DFT results

Al₂GaMg₂ in P2/m, No. 10
functional: HSE06
remark: doubtful: it includes the strain energy of another functional's geometry
formation energy: -0.02 eV/atom

TaBaSe₃ in P6₃/mmc, No. 194
functional: GAM
remark: doubtful: it includes the strain energy of another functional's geometry
formation energy: -0.86 eV/atom

Ag4In in I4/m
functional: LDA+SOC
remark: doubtful: it includes the strain energy of another functional's geometry
formation energy: -0.03 eV/atom

Ti6CoCu5 in Cmm2
functional: MACE-MPA-0 (machine-learned potential)
formation energy: -0.15 eV/atom

Zn₃Cd₂S₄Se in I4̄m2, No. 119
functional: MACE-MPA-0 (machine-learned potential)
formation energy: -0.72 eV/atom

CrFeYSi₂ in I4̄m2, No. 119
functional: LDA
remark: doubtful: it includes the strain energy of another functional's geometry
formation energy: -0.60 eV/atom

Al₂CuAu₆ in Fmmm, No. 69
functional: PBEsol
formation energy: -0.26 eV/atom

Al₂Ga₅InN₄P₄ in P1, No. 1
functional: r2SCAN
formation energy: -0.40 eV/atom

ZrAg₃LiSe₄ in P4̄3m, No. 215
functional: PBEsol
formation energy: -0.67 eV/atom

AgNiPt₄ in P4/mmm, No. 123
functional: HSE06
remark: doubtful: it includes the strain energy of another functional's geometry
formation energy: -0.14 eV/atom

Zn₄SeTe₃ in P3m1, No. 156
functional: PBEsol
formation energy: -0.44 eV/atom

Sr2Pd in Pnma
functional: PBEsol
formation energy: -0.40 eV/atom

BiGa₄Sb₃S₈ in R3̄m, No. 166
functional: r2SCAN
formation energy: -0.24 eV/atom

AgMgF₄ in P2₁/c, No. 14
functional: HSE06
remark: doubtful: it includes the strain energy of another functional's geometry
formation energy: -2.30 eV/atom

Ag₂GeTe₃ in Cc, No. 9
functional: r2SCAN
formation energy: -0.09 eV/atom

ZnCu₂Au in I4/mmm, No. 139
functional: r2SCAN+SOC
formation energy: -0.13 eV/atom